Calculated properties

BiSc3Se2Te3S, two-dimensional crystal by hybrid DFT (HSE06) (remark: doubtful) → IP 6.32 eV
α-quartz GeO2 (space group P3121), (0001) surface, 9.4 Å film by DFT (LDA) → IP 8.39 eV
Ga4AlP4As (space group Imm2), (100) surface, 3.9 Å film by MS2 → IP 5.65 eV
Hf2ZrS5Se (space group Cm), two-dimensional crystal, 2 monolayers by DFT-PBE (remark: doubtful) → IP 6.27 eV